| Formula | Space group | Functional | Remark | Result |
|---|---|---|---|---|
| orthorhombic HgGeSe | Pmn2_1 | r2SCAN and r2SCAN+rVV10 | signs depend on the cell's orientation | electronic contribution to the electro-optic coefficient r33 1.19 pm/V; electronic contribution to the electro-optic coefficient r13 0.25 pm/V; electronic contribution to the electro-optic coefficient r23 0.05 pm/V; electronic contribution to the electro-optic coefficient r42 0.05 pm/V; electronic contribution to the electro-optic coefficient r51 0.21 pm/V |
| cristobalite-like GeSe2 | I-42d | r2SCAN and r2SCAN+rVV10 | signs depend on the cell's orientation | electronic contribution to the electro-optic coefficient r41 -4.76 pm/V; electronic contribution to the electro-optic coefficient r63 -5.06 pm/V |
| ZnIn2Te3S | P1 | r2SCAN and r2SCAN+rVV10 | signs depend on the cell's orientation | electronic contribution to the electro-optic coefficient r63 -4.50 pm/V; electronic contribution to the electro-optic coefficient r52 -4.54 pm/V; electronic contribution to the electro-optic coefficient r41 -4.54 pm/V; electronic contribution to the electro-optic coefficient r53 0.60 pm/V; electronic contribution to the electro-optic coefficient r13 0.43 pm/V; electronic contribution to the electro-optic coefficient r31 0.78 pm/V |
| monoclinic ordered Sn0.75Ge0.25S | Pm | r2SCAN and r2SCAN+rVV10 | signs depend on the cell's orientation | electronic contribution to the electro-optic coefficient r33 0.17 pm/V; electronic contribution to the electro-optic coefficient r62 -1.73 pm/V; electronic contribution to the electro-optic coefficient r13 -0.16 pm/V; electronic contribution to the electro-optic coefficient r23 -0.36 pm/V; electronic contribution to the electro-optic coefficient r11 -0.81 pm/V; electronic contribution to the electro-optic coefficient r51 -0.13 pm/V |